{"compound": "ferroelectric orthorhombic HfO₂", "system": "Al–N defect pair (Al_Hf–N_O), charge +1, spin 1/2, on the O site with 3 Hf at a mean 2.10 Å, about C1 symmetry, nucleus: Hf with 7 O at 2.05 to 2.27 Å, 3.06 Å from the atom with the most spin", "method": "PBEsol on HSE06 geometries", "remark": "the electron may be partly the host's own", "∫(ρ↑ − ρ↓) dV over the atom's Voronoi cell [electrons]": 0.011}
{"compound": "Ge/Ce co-substituted Pca2₁ ZrO₂ (Ge on 3.12% of cation sites, Ce on 3.12% of cation sites)", "system": "zero external stress, one special quasi-random Zr₃₀GeCeO₆₄ cell, domain-wall-free switching with interchange of the spacer and polar layers", "method": "LDA", "remark": "not checked against measurements", "ferroelectric switching energy barrier [meV per formula unit]": 21.0, "energy offset of the reversed-polarization state from the starting state, without dopant migration [meV per formula unit]": 2.0, "half the switched polarization along c [μC/cm²]": 50.8}